We ran HISS on oxygen interstitial in melt-quenched amorphous InGaZnO4 (3 K/ps) (site forming a peroxide in charge state 0, one O bonded to two Ga (1.93 and 1.94 Å), the other to In (2.25 Å) and Zn (2.38 Å)) (remark: a learned potential made the glass; not checked against measurements, and a related check on crystals missed; a single hole may be bound too weakly; one site in one model) and found that its transition level below conduction band (0/-1) is 0.89 eV, its transition level below conduction band (-1/-2) is 1.60 eV, its transition level above valence band (0/-1) is 2.61 eV and its transition level above valence band (-1/-2) is 1.89 eV.